Computed values

[r2SCAN] Sr2InNbO6 (space group P21/c): mean Bader atomic volume of strontium = 16.2 Å^3, mean Bader atomic volume of indium = 11.2 Å^3, mean Bader atomic volume of niobium = 8.8 Å^3, mean Bader atomic volume of oxygen = 13.7 Å^3
[r2SCAN] AlGa4Zn (space group C2/c, #15): zinc 3d occupation number per atom = 9.9, mean energy of the filled zinc 3d states measured from the Fermi level = -7.78 eV, gallium 4s occupation number per atom = 1.2, mean energy of the filled gallium 4s states measured from the Fermi level = -5.82 eV, gallium 4p occupation number per atom = 2.1, mean energy of the filled gallium 4p states measured from the Fermi level = -3.96 eV
[r²SCAN shifted to the HSE06 gap] tetragonal Ba2Cu3O6Y: refractive index at 589 nm (E ⊥ c) = 2.44, refractive index for 589 nm light polarised parallel to the c-axis = 2.01
[r²SCAN+U] MgO16Ti3V5 (space group P1, #1): energy above hull (E_hull) = 73 meV atom⁻¹, mass per unit volume = 4.11 g/cm^3
[r2SCAN] O12P4RbSm (space group C2/c, #15): C44 = 36.0 GPa, C55 = 29.5 GPa, C66 = 25.0 GPa, C15 = 0.0 GPa, C25 = 4.7 GPa, C35 = 1.0 GPa
[r2SCAN] CdF7NaZn2 (space group Imma, #74): mean Bader atomic volume of sodium = 8.5 Å^3, mean Bader atomic volume of cadmium = 14.2 Å^3, mean Bader atomic volume of zinc = 8.7 Å^3, mean Bader atomic volume of fluorine = 13.8 Å^3
[r2SCAN] Ni2In-type ytterbium dihydride: formation energy = -0.65 eV/atom [measured: YbH2 (Pnma): formation enthalpy = -42.1 kcal/mol (298 K)]
[r²SCAN+rVV10] BiSn (space group Fmmm, #69): mean net atomic charge of Sn from Bader analysis = 0.04 e, mean net atomic charge of Bi from Bader analysis = -0.04 e
[r2SCAN] CoLaSi3 (space group I4mm, #107): compression modulus = 120 GPa
[r2SCAN] Al2Tm (space group Fd-3m, #227) (remark: metallic, and in good metals electrons carry most of the heat): bulk-to-shear modulus ratio = 1.27, longitudinal wave velocity = 5.39 km/s, shear wave velocity = 3.34 km/s, average elastic wave velocity v_m = 3.68 km/s, Θ_D = 408 K, minimum lattice contribution to the thermal conductivity = 0.93 W/m-K [measured: Al2Tm (phase not stated): Debye temperature = 230 K (4.2 K, effective value for Yb-170 in the source, Mossbauer recoil-free fraction)]
[HSE06] orthorhombic MgC2O4·2H2O: calculated minimum direct band gap = 5.79 eV, calculated SOC-corrected band gap = 5.62 eV
[HSE06] O5PtSe2 (space group C2/c, #15): calculated minimum direct band gap = 2.40 eV, calculated SOC-corrected band gap = 2.33 eV, calculated minimum vertical band gap in the presence of SOC = 2.33 eV